Formula, System, Functional, Remark, Result
wurtzite AlN, "defect pair of Mg substituting for Al and Zn substituting for Al, charge 0, spin 1, about Cs symmetry, nucleus: N with 3 Al at 1.86 to 1.89 Å and 1 Zn at 1.93 Å, 3.18 Å from the atom with the most spin, mean of 2 alike", PBEsol on HSE06 geometries, -, isotropic hyperfine parameter A_iso of ¹⁴N 1.47 MHz; ¹⁴N anisotropic hyperfine constant b (A∥ = a + 2b) 2.09 MHz; quadrupolar coupling constant CQ for nitrogen-14 1.13 MHz; local spin population from Voronoi analysis 0.132 electrons
zinc blende BN, "B antisite on the N site, charge +1, spin 1/2, about Cs symmetry, nucleus: N with 4 B at 1.52 to 1.58 Å, 2.64 Å from the atom with the most spin, mean of 2 alike", HSE06, the ground state is unsure, isotropic hyperfine parameter A_iso of ¹⁴N 3.89 MHz; ¹⁴N anisotropic hyperfine constant b (A∥ = a + 2b) 2.57 MHz; local spin population from Voronoi analysis 0.036 electrons; spin-up minus spin-down s occupation in the atom's PAW sphere 0.002 electrons; l = 1 component of the spin population in the atom's PAW sphere 0.026 electrons
alpha-GaN, "defect pair of In substituting for Ga and a N vacancy defect, charge +2, spin 1/2, about Cs symmetry, nucleus: N with 3 Ga at 1.92 to 1.95 Å and 1 In at 2.11 Å, 2.11 Å from the atom with the most spin", r2SCAN on HSE06 geometries, in a test radical the isotropic part was over 25% off the all-electron value, isotropic hyperfine parameter A_iso of ¹⁴N 5.80 MHz; ¹⁴N anisotropic hyperfine constant b (A∥ = a + 2b) 2.73 MHz